r2SCAN+rVV10 run on (001) facet of monoclinic HfO₂ hydroxylated to 7.6 bridging OH sites per nm², band of the antisymmetric Hf-O stretch of O bonded to three Hf (mixed with the bend of OH bonded to three Hf; antisymmetric Hf-O stretch of OH bonded to two Hf; the 2nd highest in wavenumber of 3 such; one mode per cell) at the reacting site after the step O-H* + HfCl4 → O-HfCl3* + HCl, computational cell 1.1 nm² in area (remark: such values missed their lab check in r2SCAN+rVV10; the product may have lower forms; less sure, as it couples to atoms that were held) finished: harmonic wavenumber = 594 cm-1
harmonic transition-state theory on RPBE//rev-vdW-DF2 run on reaction RhCp(CO)2* → Rh(CO)2* + (Cp)* on Rh(211) precovered with 1.7 (Cp) per nm², slab area 1.78 × 10⁻¹⁴ cm² per cell (remark: the layer rearranges into a higher form than its reference, and a lower one may exist; the search may have missed a lower arrangement of the layer; may be too fast, as any rise to the separated fragments isn't counted) finished: log10 of the reaction probability per collision from the gas (300 °C, if the layer doesn't block it) = 0.0
transition-state theory on HSE06-D3(BJ)//r2SCAN+rVV10 run on Si0.5Ge0.5(100)-(2×1), with one Cl on each dimer atom, etch step (*Si)2SiCl2 + HCl(g) → (*Si)SiCl3 + *SiH (HCl breaking the Si-Si back bond; once the site has reacted with 1 Cl2), at the Si that starts bonded to Cl at 2.04, Cl at 2.06, Si at 2.33 and Si at 2.33 Å, whose 2.33 Å bond breaks, 1.22 nm² cell (remark: r2SCAN+rVV10 missed its lab check on barriers; includes the strain of a crowded layer; one random arrangement of the alloy) finished: log10 of the rate of crossing the barrier in s⁻¹ (from the gas at 1 Torr, per free site, 25 °C) = -25.5, log10 of the rate of crossing the barrier in s⁻¹ (from the gas at 1 Torr, per free site, 250 °C) = -13.5, log10 of the rate of crossing the barrier in s⁻¹ (from the gas at 1 Torr, per free site, 600 °C) = -7.0, log10 of the rate constant of crossing the barrier in s⁻¹ (from the adsorbed state, 25 °C) = -19.3, log10 of the rate constant of crossing the barrier in s⁻¹ (from the adsorbed state, 250 °C) = -6.4
HISS + one-dimensional multiphonon theory with HSE06 coupling run on IGZO (InGaZnO₄) [#10], defect pair of a gallium vacancy and tin replacing gallium, ordered cations, spin moment of 1 μB in the +1 charge state and 2 μB in the 0 charge state, with the +1 state in a metastable geometry (remark: may be a broken-symmetry spin state; one charge is never the lowest (negative U); the spin is unsure; other routes probably dominate; such values missed their lab check badly, and real capture can be far faster) finished: direct multiphonon capture cross-section at 300 K (hole capture at charge 0) = 1.3e-16 cm²
ωB97X-D3(BJ) run on gas-phase conversion of Ti(OH)₃I to Ti(OH)₄ via protonolysis by H₂O with release of HI finished: reaction entropy at 298 K and 1 bar = -4.0 J/(mol K), zero-point contribution to the reaction enthalpy = -10.3 kJ/mol
r2SCAN+rVV10 run on diffusion of the interstitial O in bulk C54 TiSi2 (remark: the same calculation in r2SCAN missed its lab check) finished: migration barrier = 0.47 eV
binary-encounter-Bethe (BEB) theory on G0W0 levels//ωB97X-D3(BJ) run on gaseous GeCl2(OMe), name: dichloro(methoxo)germanium (remark: not checked against measurements) finished: electron energy at the peak of the ionization cross section = 72 eV
r2SCAN ΔSCF on HSE06 geometries run on Al2O3 on As-terminated In0.5Ga0.5As(001), O atom (bonded to 3 Al at 1.75 to 1.82 Å; 3.4 Å from the defect's centre; 2.1 Å into the amorphous Al2O3 from the interface) at interstitial H (charge +1; 0.3 Å into the amorphous Al2O3 from the interface) in a stack (remark: atoms' shifts narrowly missed their lab check; one small model of the interface; the alloy is an ordered stand-in; includes a wider rearrangement of the stack) finished: core-level O 1s binding-energy shift (relative to the same atom without the defect) = 0.77 eV
r2SCAN with a full core hole run on amorphous indium gallium zinc oxide with an atomic ratio of In:Ga:Zn = 5:1:6, O atom (neighbours Zn at 2.01 Å (which has 4 O), Zn at 2.03 Å (4 O), In at 2.04 Å (5 O), In at 2.18 Å (6 O)), non-defective cell, melt-quench realization 7, spectrum broadened by 1 eV, photon energies calibrated using the experimental ZnO peak (remark: such values missed their lab check; a learned potential made the glass) finished: onset of the O K-edge absorption (where the cross-section reaches 0.25 Mb) = 531.78 eV, centroid of the O K-edge absorption (over 528 to 548 eV) = 538.48 eV, peak energy of the O K-edge absorption (1st of 3 peaks) = 533.9 eV, peak energy of the O K-edge absorption (2nd of 3 peaks) = 539.0 eV, peak energy of the O K-edge absorption (3rd of 3 peaks) = 541.9 eV
a mean-field microkinetic model on rev-vdW-DF2 (worse than guessing on published processes) run on thermal Ir ALD on Ir(111) (Ir(hfac)(CO)₂/purge/B₂H₆/purge), doses: 10 Pa for 2 s then 100 Pa for 10 s, with 5 s purges, hfac: hexafluoroacetylacetonate (remark: this model missed its lab check; the model has no sink for the precursor's carbon, so any that stays limits growth; saturation is unsure, as dense layers rebuild the surface; no growth of Ir, with solid B favoured; that may be false, as this functional puts deposition too far uphill) finished: net Ir growth per cycle (300 °C) = 0.00 atoms/nm², net Ir growth per cycle (400 °C) = 0.00 atoms/nm²
HSE06 on r2SCAN geometries run on amorphous indium gallium zinc oxide with an atomic ratio of In:Ga:Zn = 4:1:1, In atom (bonded to 6 O; 3.68 Å from the defect) at interstitial H (charge -1; as a hydroxyl; nearest metals In at 2.6 Å, In at 2.7 Å, In at 2.7 Å, In at 3.0 Å and In at 3.1 Å) (remark: such values missed their lab check, which had only other elements; a learned potential made the glass; it may ionize in a larger cell; metals trap two of the electrons, and in HSE06 such forms are almost never as stable as charge +1) finished: quadrupole coupling C_Q of ¹¹⁵In = -79 MHz
r2SCAN meta-GGA run on H at an interstitial site in amorphous In-Si oxide (In:Si = 5:1 at. ratio), q = +1, hydroxyl, r(O–Si) = 1.65 Å, r(O–In) = 2.16 Å, r(H···O) = 1.41 Å for the next-nearest O (remark: a learned potential made the glass; this method's wavenumbers just missed their lab check) finished: harmonic O-H stretch wavenumber = 2093 cm-1, O-H bond length = 1.054 Å, Bader charge of H = 0.64 e